orthorhombic Al3Ir2CoZrHf2 (Amm2, orthorhombic)
functional: DFT (r2SCAN)
ħω_p: 2.41 eV
rms Fermi velocity ⟨v_F²⟩^(1/2): 2.70 ×10⁵ m/s
ρλ: 26.1 ×10⁻¹⁶ Ω m²
smallest principal plasma frequency: 1.71 eV
maximum plasma frequency: 3.38 eV
ρ × λ (best axis): 14.7 ×10⁻¹⁶ Ω m²

HfNi5P2 (Immm)
functional: DFT (r2SCAN)
ħω_p: 3.28 eV
rms Fermi velocity ⟨v_F²⟩^(1/2): 2.69 ×10⁵ m/s
ρλ: 13.3 ×10⁻¹⁶ Ω m²
smallest principal plasma frequency: 3.02 eV
maximum plasma frequency: 3.44 eV
ρ × λ (best axis): 12.2 ×10⁻¹⁶ Ω m²